Calculated properties

clean Si(001)-2×1, calculated in a cell of four dimers, reaction GeH4(g) → GeH3* + H* (dissociative adsorption) at the two atoms of one dimer (bare Si and bare Si), 1.18 nm² cell by RPBE//r²SCAN+rVV10 (remark: not checked against measurements) → energy of adsorption before reaction, with negative values for bound states 0.09 eV, reaction energy from separated reactants to product -1.78 eV
low-cristobalite SiO$_2$(101) with 4.9 single silanol groups per square nanometre, reaction O-H* + GaEt3 → O-GaEt2* + C2H6 (first ligand exchange), 1.63 nm² cell by RPBE//r²SCAN+rVV10 (remark: not checked against measurements) → energy of adsorption before reaction, with negative values for bound states 0.28 eV, reaction energy with both reactants and products at infinite separation -0.99 eV, best-site reaction energy including product desorption, from separated reactants to separated products (best of the sites found) -0.97 eV, reaction energy to the adsorbed product state, referenced to the separated reactants, before desorption -0.73 eV, energy required to desorb the gaseous product -0.26 eV
pristine monoclinic HfO$_2$($\bar{1}$11), etch step CH2F2(g) → CH2F (on 1 Hf and 1 O) + F (on 1 Hf) (CH2F2 breaking its C-F bond), 1.31 nm² cell by RPBE//r²SCAN+rVV10 (remark: not checked against measurements) → energy of adsorption before the reaction step (negative if bound) 0.08 eV, reaction energy relative to the separated reactants -1.22 eV
H-terminated Ge(100)-(2×1) (one H per dimer atom), etch step (*Ge)2(*GeH)GeH + MeOH(g) → (*Ge)2(*GeH)Ge(OCH3) + H2(g) (MeOH replacing H), 1.28 nm² cell by rev-vdW-DF2//r²SCAN+rVV10 (remark: not checked against measurements) → energy change on adsorption of the intact reactant (negative if bound) -0.29 eV, E$_{rxn}$ (non-interacting products minus non-interacting reactants) -0.24 eV, E(adsorbed products) − E(separated reactants) -0.31 eV, E$_{des}$ of the gaseous product 0.07 eV
Cl-covered Si(001)-2×1, with one Ge atom just under the site, reaction GeH4(g) + Cl* → H* + GeH3Cl(g) (exchange with a surface group; the two bonds swap partners) at a surface Si atom, 2.36 nm² cell by ωB97M-V//r²SCAN+rVV10 (remark: not checked against measurements) → energy of adsorption before reaction, with negative values for bound states -0.14 eV, reaction energy with both reactants and products at infinite separation 0.25 eV, reaction energy to the adsorbed product state, referenced to the separated reactants, before desorption 0.09 eV, energy required to desorb the gaseous product 0.16 eV
OH/NH-terminated β-Si$_3$N$_4$(0001) (6.0 OH nm⁻², 6.0 NH nm⁻²), reaction O-H* + SiMe3(NMe2) → O-SiMe3* + HNMe2 (first ligand exchange), 1.50 nm² cell by RPBE//r²SCAN+rVV10 (remark: not checked against measurements) → energy of adsorption before reaction, with negative values for bound states -0.05 eV, reaction energy with both reactants and products at infinite separation -0.47 eV, best-site reaction energy including product desorption, from separated reactants to separated products (best of the sites found) -0.52 eV, reaction energy to the adsorbed product state, referenced to the separated reactants, before desorption -0.76 eV, energy required to desorb the gaseous product 0.29 eV
H-terminated Si(001)-(2×1) with one subsurface C atom directly below the reaction site, reaction SiH4(g) + H* → SiH3* + H2(g) (exchange with a surface group; the molecule's Si atom gives one of its own H atoms to the leaving group, and takes the surface's) at a surface Si atom, 2.36 nm² cell by rev-vdW-DF2//r²SCAN+rVV10 (remark: not checked against measurements) → energy of adsorption before reaction, with negative values for bound states -0.21 eV, reaction energy with both reactants and products at infinite separation -0.16 eV, reaction energy to the adsorbed product state, referenced to the separated reactants, before desorption -0.20 eV, energy required to desorb the gaseous product 0.05 eV